Computed values

Compound, Space group, System, Functional, Result
Mn9InGa2, P-62m, -, PET-OMat-S (machine-learned potential), shear modulus (Hill average) 76.01 GPa; Young's modulus (Hill average) 167.5 GPa; highest zone-centre vibration of the computed cell 270.2 cm⁻¹; energy of mixing from Mn3Ga and Mn3In in the P-6m2 structure 19.80 meV/atom; Poisson's ratio (Hill average) 0.102; longitudinal speed of sound in a polycrystal 4.582 km/s
B2 YAu, "Pm-3m, #221", "(110) slab, slab thickness = 12.7 Å", DFT (LDA), calculated band gap 0.00 eV
Hg2Mg4Se3Te3, P3m1, "neutral Te-on-Se antisite (site 1 of 3), 48-atom cell, from the pure elements", DFT-PBEsol, formation energy 0.33 eV
orthorhombic chromium monoboride, -, "copper on the chromium site (Cu_{Cr}), sublattice concentration 1/12", DFT-r2SCAN, lattice constant a 2.922 Å; lattice constant b 7.772 Å; lattice constant c 2.908 Å; mean distance from the doped site to its 7 nearest neighbours 2.199 Å; change in volume per atom 0.547 %